Simulation summary

V$_2$B$_3$/diamond(110) stack by r2SCAN meta-GGA => interface energy per unit area 4.29 J/m^2
HfNi$_2$Si$_2$/AlN(0001) stack by r2SCAN meta-GGA => interface energy per unit area 2.12 J/m^2
YIn$_3$/BeTe(110) stack by r2SCAN meta-GGA => interface energy per unit area 0.20 J/m^2
Re on InGaP2(001) by r2SCAN meta-GGA => interface energy per unit area 1.19 J/m^2